First-principles data

AgZnInSe3 in Cm, tin incorporated on the indium sublattice, under the most favorable growth conditions for the defect / r²SCAN+rVV10 with HSE06 band edges / E_f(q = +1, EF = E_VBM) -0.01 eV / E_f(q = 0, EF = E_VBM) 0.93 eV / E_f(q = -1, EF = E_VBM) 2.14 eV
olivine-type Mg2SiSe4, lithium incorporated on the magnesium sublattice, 4c site (0.23, 0.25, 0.49), most favorable growth conditions for this defect / r²SCAN with HSE06 band edges (remark: further charges may be stable) / E_f(q = 0, EF = E_VBM) 0.87 eV / E_f(q = -1, EF = E_VBM) 1.28 eV
SrCa3Hf4O12 in Pm, strontium vacancy, under the most favorable growth conditions for the defect / r²SCAN with HSE06 band edges (remark: further charges may be stable) / E_f(q = -2, EF = E_VBM) 6.09 eV
inverse spinel Zn2SnO4 in Imma, zinc-on-tin antisite defect, under the most favorable growth conditions for the defect / r²SCAN with HSE06 band edges (remark: further charges may be stable) / E_f(q = +1, EF = E_VBM) 3.45 eV / E_f(q = 0, EF = E_VBM) 3.61 eV / E_f(q = -1, EF = E_VBM) 3.65 eV / E_f(q = -2, EF = E_VBM) 5.27 eV
orthorhombic MgGeN2 in Pna21, Mg vacancy, in the growth that favours it most / r²SCAN with HSE06 band edges / E_f(q = +2, EF = E_VBM) 5.04 eV / E_f(q = -1, EF = E_VBM) 7.44 eV / E_f(q = -2, EF = E_VBM) 9.51 eV
zinc-blende GaN in F-43m, carbon incorporated on the nitrogen sublattice, under the most favorable growth conditions for the defect / r²SCAN with HSE06 band edges (remark: further charges may be stable) / E_f(q = 0, EF = E_VBM) 2.40 eV / E_f(q = -1, EF = E_VBM) 3.60 eV
Ca5ZnO6 in C2/m, zinc vacancy, under the most favorable growth conditions for the defect / r²SCAN with HSE06 band edges / E_f(q = +3, EF = E_VBM) 2.58 eV / E_f(q = +2, EF = E_VBM) 2.92 eV / E_f(q = -1, EF = E_VBM) 4.03 eV / E_f(q = -2, EF = E_VBM) 5.26 eV
C22H14 in P21, P on C's site, site 2a at 0.4 0.46 0.58, in equilibrium with the phases into which the crystal would decompose / r²SCAN+rVV10 with HSE06 band edges / E_f(q = +1, EF = E_VBM) 1.15 eV / E_f(q = 0, EF = E_VBM) 1.74 eV / E_f(q = -1, EF = E_VBM) 4.20 eV
C16H6O8Pb2 in C2/m, lead vacancy, equilibrated with the crystal's decomposition phases / r²SCAN+rVV10 with HSE06 band edges (remark: further charges may be stable) / E_f(q = -2, EF = E_VBM) 6.43 eV
SrBi2O6 in P-31m, oxygen vacancy, equilibrated with the crystal's decomposition phases / r²SCAN with HSE06 band edges / E_f(q = +2, EF = E_VBM) -1.62 eV / E_f(q = +1, EF = E_VBM) 0.03 eV / E_f(q = 0, EF = E_VBM) 2.11 eV / E_f(q = -1, EF = E_VBM) 4.92 eV / E_f(q = -2, EF = E_VBM) 8.23 eV
Mg2In2Se5 in P-3m1, interstitial selenium, under the most favorable growth conditions for the defect / r²SCAN+rVV10 with HSE06 band edges / E_f(q = +2, EF = E_VBM) 0.48 eV / E_f(q = +1, EF = E_VBM) 0.91 eV / E_f(q = 0, EF = E_VBM) 1.42 eV / E_f(q = -2, EF = E_VBM) 5.24 eV
SrAgAsO4 in Cmcm, Li on Sr's site, in equilibrium with the phases into which the crystal would decompose / r²SCAN with HSE06 band edges (remark: further charges may be stable) / E_f(q = 0, EF = E_VBM) 0.78 eV / E_f(q = -1, EF = E_VBM) 2.09 eV